Task: estimate the harmonic transition-state theory on r²SCAN+rVV10//rev-vdW-DF2 result for the reaction AlH3(N(CH3)3)* → AlH3* + N(CH3)3* on Al-terminated θ-CuAl2(001) precovered with 1.1 iPr-amd per nm² (1.83 nm² cell, iPr-amd: N,N'-diisopropylacetamidinate) (remark: the same calculation in rev-vdW-DF2 missed its lab check on clean surfaces' barriers; may be too fast, as any rise to the separated fragments isn't counted).
Answer: log10 of the forward rate constant in s⁻¹ at 200 °C 5.5, log10 of the forward rate constant in s⁻¹ at 300 °C 6.9, log10 of the forward rate constant in s⁻¹ at 400 °C 7.9 and log10 γ (reaction probability per gas-phase collision with the surface, no blocking by the layer, 300 °C) 0.0

Q: What does harmonic transition-state theory on r²SCAN+rVV10//rev-vdW-DF2 give for *Al(CH3)F2 → *AlF2 + *CH3 on the Al-terminated (100) facet of NiAl (remark: the same calculation in rev-vdW-DF2 missed its lab check on barriers)?
A: The log10 of the forward rate constant in s⁻¹ at 200 °C is 5.2, the log10 of the forward rate constant in s⁻¹ at 300 °C is 6.5, the log10 of the forward rate constant in s⁻¹ at 400 °C is 7.3, the lg(k_rev/s⁻¹) at 300 °C, site-normalised, unit coverages is 8.3 and the log10 of the reactive sticking coefficient at 300 °C is 0.0.

Q: What does harmonic transition-state theory on RPBE//rev-vdW-DF2 give for conversion of the ring species cyclo[C(CHCH2)CH(O)CHCHCH]* to cyclo[C(CHCH)CH(O)CHCHCH]* with release of H* onto Rh(100)?
A: The log10 of the forward rate constant in s⁻¹ at 200 °C is 6.4, the log10 of the forward rate constant in s⁻¹ at 300 °C is 7.5, the log10 of the forward rate constant in s⁻¹ at 400 °C is 8.3 and the lg(k_rev/s⁻¹) at 300 °C, site-normalised, unit coverages is 8.4.

Task: estimate the harmonic transition-state theory on rev-vdW-DF2 result for the surface reaction AlH2F* → AlH2* + F* on aluminum-terminated D023-ZrAl3(110) (remark: this method missed its lab check on barriers).
Answer: log10 of the forward rate constant in s⁻¹ at 200 °C 7.7, log10 of the forward rate constant in s⁻¹ at 300 °C 8.6, log10 of the forward rate constant in s⁻¹ at 400 °C 9.3, lg(k_rev/s⁻¹) at 300 °C, site-normalised, unit coverages 10.2 and log10 of the reactive sticking coefficient at 300 °C 0.0

Task: estimate the harmonic transition-state theory on r²SCAN+rVV10//rev-vdW-DF2 result for SiH2Cl2* → SiH2Cl* + Cl* on CsCl-type RuSi(110), Ru/Si termination, 3.1 PF3 per nm² precoverage (surface cell area 0.97 nm²) (remark: the same calculation in rev-vdW-DF2 missed its lab check on clean surfaces' barriers; it may split as it lands; the barrier may be too high, as the path starts above the reactants' lowest state).
Answer: log10 of the forward rate constant in s⁻¹ at 200 °C 3.6, log10 of the forward rate constant in s⁻¹ at 300 °C 5.2 and log10 of the forward rate constant in s⁻¹ at 400 °C 6.2

Q: What does harmonic transition-state theory on RPBE//rev-vdW-DF2 give for the reaction Ru(dmpd)2* + H* → Ru(dmpd)* + Hdmpd* on Ru(0001) (Hdmpd: 2,4-dimethyl-1,3-pentadiene, dmpd: 2,4-dimethylpentadienyl) (remark: the path may rise further; the barrier may be far too high, as the path may not begin at the reactant's lowest pose; only an estimate, as no saddle converged)?
A: The log₁₀(k_1/s⁻¹), forward step, per site with θ = 1 for each adsorbed reactant, T = 200 °C is 5.4, the log₁₀(k_1/s⁻¹), forward step, per site with θ = 1 for each adsorbed reactant, T = 300 °C is 6.6, the log₁₀(k_1/s⁻¹), forward step, per site with θ = 1 for each adsorbed reactant, T = 400 °C is 7.4 and the lg(k_rev/s⁻¹) at 300 °C, site-normalised, unit coverages is -7.8.

Q: What does harmonic transition-state theory on rev-vdW-DF2 give for decomposition of adsorbed CCF to adsorbed CF and adsorbed atomic carbon on the Ir(100) surface (remark: this method missed its lab check on barriers)?
A: The log10 of the forward rate constant in s⁻¹ at 200 °C is 2.9, the log10 of the forward rate constant in s⁻¹ at 300 °C is 4.7, the log10 of the forward rate constant in s⁻¹ at 400 °C is 6.0 and the lg(k_rev/s⁻¹) at 300 °C, site-normalised, unit coverages is -2.8.

Q: What does harmonic transition-state theory on RPBE//rev-vdW-DF2 give for adsorbed SiH4 + adsorbed Cl → adsorbed SiH3 + adsorbed HCl on Si-terminated Mo5Si3(110) (remark: only an estimate, as no saddle converged)?
A: The log₁₀(k_1/s⁻¹), forward step, per site with θ = 1 for each adsorbed reactant, T = 200 °C is -8.2, the log₁₀(k_1/s⁻¹), forward step, per site with θ = 1 for each adsorbed reactant, T = 300 °C is -4.5, the log₁₀(k_1/s⁻¹), forward step, per site with θ = 1 for each adsorbed reactant, T = 400 °C is -1.8 and the lg(k_rev/s⁻¹) at 300 °C, site-normalised, unit coverages is 1.4.

Q: What does harmonic transition-state theory on rev-vdW-DF2 give for the splitting of surface-bound RuF4 into adsorbed RuF3 and one fluorine adatom on the aluminum-terminated (100) face of RuAl precovered with 7.4 carbon atoms per square nanometer (surface cell area 1.07 nm²) (remark: this method missed its lab check on clean surfaces' barriers; the surface itself rearranges; the layer rearranges into a lower form than its reference; the layer has a lower arrangement that the search missed; counts from the reactant's rearranged layer; the search may have missed a lower arrangement of the layer; further bonds break past the saddle)?
A: The log10 of the forward rate constant in s⁻¹ at 200 °C is 9.7, the log10 of the forward rate constant in s⁻¹ at 300 °C is 10.3 and the log10 of the forward rate constant in s⁻¹ at 400 °C is 10.8.

Q: What does harmonic transition-state theory on optB88-vdW//rev-vdW-DF2 give for the reaction Zr(MeCp)2* → Zr(MeCp)* + (MeCp)* on Si-terminated ZrSi2(021) (axes c < a < b) (remark: the same calculation in rev-vdW-DF2 missed its lab check on barriers; DFT didn't follow the whole path)?
A: The log10 of the forward rate constant in s⁻¹ at 200 °C is 1.5, the log10 of the forward rate constant in s⁻¹ at 300 °C is 3.5, the log10 of the forward rate constant in s⁻¹ at 400 °C is 5.0 and the lg(k_rev/s⁻¹) at 300 °C, site-normalised, unit coverages is 0.6.

Q: What does harmonic transition-state theory on rev-vdW-DF2 give for the reaction CH3CH(CH2)NCHCNC(CH3)CH3* → CH3CH(CH)NCHCNC(CH3)CH3* + H* on Co/Si-terminated CoSi2(110) (remark: this method missed its lab check on barriers)?
A: The log10 of the forward rate constant in s⁻¹ at 200 °C is 9.0, the log10 of the forward rate constant in s⁻¹ at 300 °C is 9.7, the log10 of the forward rate constant in s⁻¹ at 400 °C is 10.3 and the lg(k_rev/s⁻¹) at 300 °C, site-normalised, unit coverages is 9.8.

Q: What does harmonic transition-state theory on rev-vdW-DF2 give for the dissociation of adsorbed N2H4 into adsorbed NH2NH and H on N(CH3)2-precovered Mo(110) (4.5 N(CH3)2 per nm²) (surface cell area 1.12 nm²) (remark: this method missed its lab check on clean surfaces' barriers; the layer rearranges into a higher form than its reference, and a lower one may exist)?
A: The log10 of the forward rate constant in s⁻¹ at 200 °C is 9.3, the log10 of the forward rate constant in s⁻¹ at 300 °C is 9.8, the log10 of the forward rate constant in s⁻¹ at 400 °C is 10.2 and the lg(k_rev/s⁻¹) at 300 °C, site-normalised, unit coverages is -1.1.

Q: What does harmonic transition-state theory on rev-vdW-DF2 give for the reaction Ti(CH3)Cl3* → Ti(CH2)Cl3* + H* on Al-terminated γ-TiAl(110) precovered with 3.7 CH3CH(CH2)CH3 per nm² (surface cell area 1.37 nm²) (remark: this method missed its lab check on clean surfaces' barriers; the layer rearranges into a higher form than its reference, and a lower one may exist; the barrier may be too high, as the path starts above the reactants' lowest state; the surface itself rearranges; may include a further rebuilding of the surface; may be too fast, as any rise to the separated fragments isn't counted)?
A: The log10 of the forward rate constant in s⁻¹ at 200 °C is 9.4, the log10 of the forward rate constant in s⁻¹ at 300 °C is 10.1 and the log10 of the forward rate constant in s⁻¹ at 400 °C is 10.6.

Task: estimate the harmonic transition-state theory on rev-vdW-DF2 result for the reaction SiH3N(CH3)2* → N(CH3)2* + SiH3* on Si-terminated PtSi(011) (axes b < a < c) precovered with 3.8 CH3 per nm² (surface cell area 1.58 nm²) (remark: this method missed its lab check on clean surfaces' barriers; may be too fast, as any rise to the separated fragments isn't counted).
Answer: log10 of the forward rate constant in s⁻¹ at 200 °C 8.5, log10 of the forward rate constant in s⁻¹ at 300 °C 9.2 and log10 of the forward rate constant in s⁻¹ at 400 °C 9.6

Task: estimate the harmonic transition-state theory on optB88-vdW//rev-vdW-DF2 result for AlI4(a) → AlI3(a) + I(a) on the Al-terminated (110) face of Al3Ti (remark: the same calculation in rev-vdW-DF2 missed its lab check on barriers; a pose with a barely broken bond is lower).
Answer: log10 of the forward rate constant in s⁻¹ at 200 °C 6.8, log10 of the forward rate constant in s⁻¹ at 300 °C 7.8 and log10 of the forward rate constant in s⁻¹ at 400 °C 8.5

Q: What does harmonic transition-state theory on rev-vdW-DF2 give for the reaction NO* → N* + O* on Si/Ti-terminated C54-TiSi2(131) (axes a < b < c) (remark: this method missed its lab check on barriers)?
A: The log10 of the forward rate constant in s⁻¹ at 200 °C is 9.4, the log10 of the forward rate constant in s⁻¹ at 300 °C is 10.1, the log10 of the forward rate constant in s⁻¹ at 400 °C is 10.6 and the lg(k_rev/s⁻¹) at 300 °C, site-normalised, unit coverages is -17.5.